Calculated properties

- C18H20N2O14S2 [P-1]: r2SCAN+rVV10 single-crystal elastic constant C45 2.1 GPa, single-crystal elastic constant C46 1.5 GPa, single-crystal elastic constant C56 1.8 GPa
- C14H14N4O2 [P-1]: r2SCAN+rVV10 shortest C–H distance 1.08 Å, shortest C–O distance 1.22 Å, shortest C–N distance 1.32 Å, d_NN(C–C) 1.39 Å
- monoclinic Zn3AsI3 [Pm]: r2SCAN+rVV10 heat of formation -0.52 eV per atom
- monoclinic La5BiTe5 [C2/m]: r2SCAN+rVV10 Bader volume averaged over La sites 24.5 Å^3, Bader volume averaged over Bi sites 45.7 Å^3, Bader volume averaged over Te sites 47.5 Å^3